Simulation summary

the In₂AlSb₃(100) surface (I-4m2) (6.8 Å film) was studied in DFT-PBEsol, where its surface energy equals 0.5 J/m2.
the HfZrC(100) surface (Pmn2₁) (6.6 Å film) was studied in DFT-PBEsol (remark: doubtful: it includes the strain energy of another functional's geometry), where its surface energy equals 2.7 J/m2.
Within DFT (r2SCAN), the CuPt-ordered GaAlAs₂(11-20) surface (14.0 Å film) (remark: doubtful: it includes the strain energy of another functional's geometry) is found to have a surface energy of 0.8 J/m2.
Within DFT-PBE, the (11-20) surface of hexagonal La2O2S (P-3m1) (4.1 Å film) is found to have a surface energy of 0.8 J/m2.
Experimentally, Al2O3 (phase not stated) has a mean surface energy of 0.905 J/m² (polycrystal). Within revPBE, the θ-Al₂O₃(100) surface (C2/m) (5.8 Å film) (remark: doubtful: it includes the strain energy of another functional's geometry) is found to have a surface energy of 0.4 J/m2.
The (110) surface of zinc-blende GaSb (F-43m) (8.8 Å film) was studied in PET-OMat-S (machine-learned potential), where its surface energy equals 0.4 J/m2.
the ZrMoN₂(11-20) surface (P-6m2) (9.0 Å film) was studied in PET-MAD-S 1.6 (machine-learned potential), where its surface energy equals 1.7 J/m2.
Within DFT-PBEsol, the Au₃CuSn₄(100) surface (C2/m) (10.8 Å film) is found to have a surface energy of 1.0 J/m2.
The (110) surface of ZnSnSb2 (I-42d) (8.9 Å film) was studied in PET-OMat-S (machine-learned potential), where its surface energy equals 0.4 J/m2.
The (010) surface of GaAlP2 (Pmc21) (20.0 Å film) was studied in PET-OMAD-S (machine-learned potential), where its surface energy equals 0.9 J/m2.
Within DFT (LDA), the (100) surface of GeSiO4 (P-421m) (8.6 Å film) (remark: doubtful: it includes the strain energy of another functional's geometry) is found to have a surface energy of 1.5 J/m2.
the hexagonal Gd₂O₃(0001) surface (P-3m1) (17.9 Å film) was studied in MACE-MPA-0 (machine-learned potential), where its surface energy equals 0.8 J/m2.